r2SCAN on an unrelaxed geometry taken from a crystal predicts that gaseous Cr(C14H17)2 (C14H17 has SMILES Cc1cc2c(C)c(C)c(C)c(C)c2[cH-]1) (corresponding to the crystal of space group C2/c with a primitive cell of 2 formula units) has a relative energy of the S = 2 state with respect to the S = 1 state of 47 kJ/mol and a relative energy of the S = 0 state with respect to the S = 1 state of 103 kJ/mol.